DFT results

1. Mn at the Σ9 (111)/(1̄1̄5) asymmetric [11̄0] tilt boundary of an fcc Cu bicrystal, substituting for Cu 1.4 Å from the boundary plane, one solute atom per 1.00 nm²: r²SCAN (remark: this method missed its lab check) solute segregation energy, referenced to a substitutional site in bulk Cu (negative values favour segregation) -0.15 eV